DFT results

Q: What does full matrix elements in PBEsol, on HSE06's bands give for carborundum in P4$_2$/mnm, no. 136 (carriers: electrons)?
A: The electron mobility from full matrix elements is 1700 cm²/(V s).

Q: What does full matrix elements in PBEsol, on HSE06's bands give for NdCs$_3$Sb$_2$O$_6$ in P$\bar{3}$m1, no. 164?
A: The electron mobility from full matrix elements is 3 cm²/(V s).